Computed values

crystal & system & theory & Wiberg bond order from Ga to the ligand's carbonyl O & lowest Wiberg index between gallium and an aqua ligand & max Wiberg BO for Ga–aqua bonds \\
\hline
[Ga(CH$_{4}$N$_{2}$O)(H$_{2}$O)$_{5}$]3+ cation in aqueous media & octahedral, singlet, ligand bound by 1 carbonyl O; ligand, in any protonation state: urea & ωB97M-V/SMD//B3LYP-D4 with no outer waters & 0.50 & 0.38 & 0.40 \\